Calculated properties

We ran r2SCAN on CsRbClI (P4mm) ((001) biaxial strain, ε = -3.6%) and found that its calculated direct band gap is 4.700 eV.

We ran PET-OMat-S+D3(BJ) (machine-learned potential) on Ga2InN3 (P-3m1) (-2% uniaxial strain along [11-20]) and found that its average volume per atom is 10 Å³/atom.

When WTi₂VO₈ (Pmmm) (-1.5% uniaxial deformation along [100]) is calculated with PBE, the average volume per atom is 11 Å³/atom.

We ran r2SCAN+rVV10 on NaMnO₂ (P-1) (under 4.5 GPa) (remark: doubtful) and found that its orientationally averaged effective hole mass (harmonic average) is 3.609 m_0.

When BN (P-6m2) (ε_biax = +3% in the (0001) plane, all other strains zero) is calculated with rev-vdW-DF2, the lowest optical-branch frequency at the BZ center (negative for an imaginary mode) is 58.90 cm^-1.

When Ge3Si3N8 (P-6) is calculated with optB88-vdW, the electron effective mass m* is 0.36 m_0.

When a 2D sheet of MoReS₄ is calculated with LDA, the DOS within ~0.2 eV of EF is 0.480 states/eV per atom.

We ran LDA on ZrPtS₂Se₂ (C2/m) ((100) biaxial strain, ε = +1%) and found that its E(ε) − E(0) is 1.491 meV per atom and its average in-plane stress (tensile positive) is 1.177 GPa.

When Fe3TeO6 (R-3) is calculated with CHGNet 0.3.0 (machine-learned potential) (remark: not the ground state; doubtful: it relaxed to a cell whose proportions differ from the given one's by over 8%), the second-order elastic constant C44 is 28.25 GPa, the ν (Hill average) is 0.390, the aggregate compressional wave velocity VP is 5.131 km/s, the speed of sound (shear waves, polycrystal) is 2.183 km/s and the θD^el is 319.8 K.

We ran PBE on a 2D sheet of ordered In₀.₇₅Ga₀.₂₅Te (strained +3% along both in-plane axes) and found that its E_vac − E_CBM is 4.5 eV.

When RuNiSi4 (R-3m) is calculated with SCAN (remark: doubtful: it includes the strain energy of another functional's geometry), the formation energy from the elements is -0.3 eV atom⁻¹.

We ran PBEsol on CoNiRuAl (I-4m2) and found that its net magnetization is 0.6 μB/atom.

We ran TPSS on GeSi6 (R3m) (+2% biaxial strain in the (0001) plane) and found that its calculated band gap is 0.5 eV.

When PtWS₂Te₂ (P3m1) is calculated with LDA, the DOS within ~0.2 eV of EF is 0.505 states/eV per atom.

We ran r2SCAN on α-Zn3P2 (P42/nmc) (-3% biaxial strain in the (100) plane) and found that its calculated band gap is 0.4 eV. In the lab, unstrained Zn3P2 (P42/nmc) shows a band gap of 1.5 eV.

We ran PET-OMat-S (machine-learned potential) on Hf₇CN₆ (R-3m) and found that its lowest optical-branch frequency at the BZ center (negative for an imaginary mode) is 57.97 cm^-1.